Simulation summary

Crystal & Space group & System & Theory & Remark & Result \\
\hline
(CH$_{3}$)$_{3}$CNH$_{2}$* decomposition to CH$_{3}$C(CH$_{2}$)(CH$_{3}$)NH$_{2}$* + H* over Ir(111) in the presence of coadsorbed ethylcyclopentadienyl (EtCp) at 1.9 nm⁻² & - & supercell area of 1.61 nm² & r2SCAN+rVV10//rev-vdW-DF2 & the same calculation in rev-vdW-DF2 missed its lab check on clean surfaces' barriers; the clean surface's cell may differ in width & E$_{TS}$(covered) − E$_{TS}$(clean), both relative to the gas phase 0.59 eV \\
one Cu adatom at the triangular-microfaceted B step of the Zn(0001) surface & - & - & transition-state theory on PBEsol with r2SCAN+rVV10's prefactor & the same calculation in r2SCAN+rVV10 missed its lab check on barriers; only a scale, as the barrier is under 3 kT & per-path rate constant for interlayer hopping down the step at 25 °C 1.4e+11 s⁻¹; per-path rate constant for interlayer hopping down the step at 100 °C 2.5e+11 s⁻¹; per-path rate constant for interlayer hopping down the step at 250 °C 4.5e+11 s⁻¹; per-path rate constant for interlayer hopping down the step at 400 °C 6.3e+11 s⁻¹ \\
wet hydrolysis step breaking the Si–C bond of SiF$_{3}$–CH$_{2}$Cl, a low-k film cluster model with or without prior plasma exposure & - & 3 additional explicit water molecules, pure water, associative mechanism & ωB97M-V/C-PCM//B3LYP-D4 & this method missed its lab check; the change with temperature is unreliable & log10(k$_{Eyring}$/s⁻¹) per bond at 80 °C in pure water -9.2; log10(k$_{Eyring}$/s⁻¹) per bond at 160 °C in pure water -6.7 \\
aluminum-substituted ZrO$_{2}$ in the polar oIII phase (Pca2_1, 12.5 cat.% dopant aggregated on neighboring cation sites, compensated by V_O on 3.12% of the O sublattice) & - & Zr$_{28}$Al$_{4}$O$_{62}$ cell at zero stress, most favorable ferroelectric switching path found without constraints in 32 formula units & DFT-PBEsol & not checked against measurements & activation barrier for ferroelectric switching 29.1 meV per formula unit \\
As-doped γ-InSe (space group R3m), 6.25% As on the Se sublattice, 1.1×10²¹ cm⁻³ & - & 3D bulk layered phase, charge-neutral ordered dopants, site bonded to 3 In, lower half of its layer along z, undoped r2SCAN+rVV10 cell, 3m dopant site, no spin-orbit & LAK on r2SCAN+rVV10 geometries & not checked against measurements; another form is close in energy, and other methods may prefer it & E$_{V}$ − E$_{F}$ (undoped host with the same number of holes in jellium) 0.461 eV \\
wurtzite AlN & P63mc & Zn on Al's site, charge +1, spin 1, about Cs symmetry, nucleus: Al with 4 N at 1.87 to 1.90 Å, 1.9 Å from the atom with the most spin, mean of 2 alike & DFT-HSE06 & the isotropic part lacks core polarization & isotropic component of the aluminum-27 hyperfine interaction -12.6 MHz; b(²⁷Al) = (A$_{∥}$ − A$_{iso}$)/2 0.61 MHz \\
hexagonal VN & P$\bar{6}$m2, #187 & Cd diffusing by the vacancy mechanism, replacing nitrogen, with a nitrogen-site vacancy as its partner & DFT-r2SCAN & not checked against measurements; a structure wasn't relaxed in its final electronic state; the host rearranges differently round the pair and the lone vacancy & solute–vacancy binding energy (positive = attractive) 1.08 eV \\
bare RuAl(110) surface & - & ordered monolayer of the phosphonic acid C7H9O3P (R-PO(OH)2 → RPO3H* + ½ H2, R = benzyl), coverage 3.19 molecules nm⁻², 2 per surface cell & BEEF-vdW on rev-vdW-DF2 geometries & not checked against measurements; r2SCAN+rVV10's magnetism here may be an artefact & reaction energy per molecule relative to the uncoated surface and gas-phase molecules (negative = favorable) -1.84 eV; substrate work function before coating 4.91 eV \\